DD-r²SCAN run on monoclinic hafnium oxide, Nb_Hf-V_O associate, 4-coordinate O site, mean O–Hf bond length 2.20 Å, spin-only moments 1 μB (charge 0) and 2 μB (charge -1) (remark: such values missed their lab check) finished: energy released on relaxing charge state 0 from the equilibrium geometry of charge state -1 to its own = 0.84 eV, S (q = 0, from the q = -1 geometry) = 16, ħω_eff, charge state q = 0, along the 0/-1 configuration coordinate = 44 meV, energy released on relaxing charge state -1 from the equilibrium geometry of charge state 0 to its own = 0.81 eV, S (q = -1, from the q = 0 geometry) = 16, ħω_eff, charge state q = -1, along the 0/-1 configuration coordinate = 42 meV
LAK on r²SCAN geometries run on low-density non-crystalline InGaZnO₄ (mass density 4.75 g/cm³), In atom (neighbours O at 2.06, 2.07, 2.18, 2.22 and 2.27 Å; nearest metal Ga at 3.07 Å; 5.11 Å from the defect) at an O vacancy (charge +1; the missing O was bonded to 1 In, 2 Ga and 1 Zn; nearest metals Ga at 1.9 Å, Ga at 2.1 Å, In at 2.3 Å, Zn at 2.5 Å and Ga at 2.9 Å) (remark: a learned potential made the glass; this form is never the stable one in HSE06) finished: N_s↑ − N_s↓ in the atom's PAW sphere = 0.005 electrons, spin-up minus spin-down p occupancy of the atom's PAW sphere = 0.001 electrons, d-orbital spin population in the atom's PAW sphere = 0.001 electrons
PBEsol ΔSCF on r²SCAN+rVV10 geometries run on pristine Cu(111), I atom (bonded to Zr, and to 3 Cu of the surface; one of 2 alike) of intact adsorbed ZrI4, θ = 1.14 nm⁻² (remark: its lab check passed, but had no case like this) finished: I 3d5/2 core-electron binding energy (CEBE) from E_F on a scale anchored to one measured line = 619.83 eV
HSE06 run on β-silicon nitride (P6₃/m, hexagonal), N_Si center, charge 0, spin 1/2, about C1 symmetry, nucleus: Si with 4 N at 1.71 to 1.85 Å, 2.99 Å from the atom with the most spin finished: local spin population from Voronoi analysis = 0.010 electrons, N_s↑ − N_s↓ in the atom's PAW sphere = 0.001 electrons, site-projected net spin of p character (PAW sphere) = 0.004 electrons, d-orbital spin population in the atom's PAW sphere = 0.001 electrons